First-principles data

Ba₂SeS₂ (C2/m) was studied in HSE06 (remark: doubtful: it includes the strain energy of another functional's geometry), where its mixing energy relative to Ba₂Se₃ and Ba₂S₃ in the P1̄ structure equals -42.98 meV per atom.